Calculated properties

Compound & System & Theory & Remark & Nuclear quadrupole coupling constant C_Q of ¹⁷O [MHz] \\
\hline
amorphous In-Ga-O with In:Ga = 1:5 & O atom (bonded to 3 Ga at 1.82 to 1.92 Å) (the lower in coupling of 2 such), pristine structure from quench run 8 & r²SCAN with semicore states & such values missed their lab check; a learned potential made the glass & 4.91 \\